Calculated properties

| Formula | System | Method | Remark | Minimum Hf–Cl bond length [angstrom] | Maximum Hf–Cl bond length [angstrom] | Distance from Hf to the nearest surface O atom [angstrom] | Maximum bond length r_max(Hf–O_surf) [angstrom] | z − z(top heavy atom of the adsorbate-free surface) [angstrom] |
|---|---|---|---|---|---|---|---|---|
| hydroxyl-covered monoclinic ZrO2(001) with a bridging OH density of 7.5 × 10¹⁴ cm⁻² | Hf atom (in Cl3Hf; bonded to 3 Cl, and to 3 O of the surface) of the adsorbed product of the step O-H* + HfCl4 → O-HfCl3* + HCl, surface coverage 0.93 nm⁻² | r²SCAN+rVV10 | the product may have lower forms | 2.39 | 2.43 | 2.09 | 2.14 | 1.1 |
| clean α-Al2O3(0001) | Hf atom (in Cl2Hf; bonded to 2 Cl, and to 4 O of the surface) of the adsorbed product of the step HfCl3* → HfCl2* + Cl* (earlier: HfCl4 dissociates at its bond to Cl), surface coverage 0.73 nm⁻² | r²SCAN+rVV10 | the product may have lower forms | 2.52 | 2.56 | 1.91 | 2.22 | 1.4 |